Computed values

With HSE06 on r2SCAN geometries, we obtain for an O atom (bonded to 3 In and 1 Zn; 2.71 Å from the defect) at an O vacancy with one H 3.4 Å away (charge -1; as H on metal; the missing O was bonded to 2 In, 1 Ga and 1 Zn; the metals nearest to the vacant site are In at 1.5 Å, In at 1.8 Å, In at 2.6 Å, In at 2.8 Å and Ga at 3.4 Å) in amorphous In-Ga-Zn-O (In:Ga:Zn = 2:3:1) (remark: such values missed their lab check; a learned potential made the glass; metals trap two of the electrons, and in HSE06 such forms are almost never as stable as charge +1) a ¹⁷O QCC (C_Q) of -2.49 MHz.

Calculations on an O atom (bonded to 1 In and 2 Ga at 1.83 to 2.07 Å) in amorphous In-Ga oxide (In:Ga = 1:5) (defect-free, quenched sample 5) with LAK on r2SCAN geometries (remark: such values missed their lab check; a learned potential made the glass) yield a ¹⁷O QCC (C_Q) of 5.20 MHz.